Calculated properties

| formula | space group | system | theory | Γ_4ph/Γ_total of heat-carrying phonons at room temperature (r2SCAN+U, BTE) [%] | Λ50 (r2SCAN+U phonon BTE, 300 K) [nm] | r2SCAN+U isotope effect P = κ_pure/κ_nat − 1 on the lattice thermal conductivity at room temperature [%] |
|---|---|---|---|---|---|---|
| KCoO2 | R-3m, rhombohedral | temperature: 300 | r²SCAN+U | 13 | 30.2 | 2.2 |